Calculated properties

formula; space group; functional; result
SrPt2Si2; No. 129; r²SCAN+rVV10; "share of sunlight that a flat surface absorbs 35 %; ratio of the second-greatest to the greatest of the three principal plasma energies 1; mean absorption of a small sphere in water from 400 to 700 nm 29.7 μm² per μm³"
Tl2SnP2S6; No. 147; rev-vdW-DF2; computed least direct gap 0.62 eV
RuZnSn4; No. 140; r2SCAN meta-GGA; energy of formation -0.08 eV per atom
LaRhCd; No. 189; r2SCAN meta-GGA; energy of formation -0.63 eV per atom
CaCuPH; No. 187; r2SCAN meta-GGA; energy of formation -0.64 eV per atom
MoRuZn; I4mm; r2SCAN meta-GGA; net moment 0.00 μB per atom
LaScSe3; No. 62; r2SCAN meta-GGA; energy of formation -2.18 eV per atom
LiBiSe2; Fd-3m; r²SCAN+rVV10; "lowest optical vibration 39 cm⁻¹; highest vibration at Γ, with the longitudinal shift 265 cm⁻¹"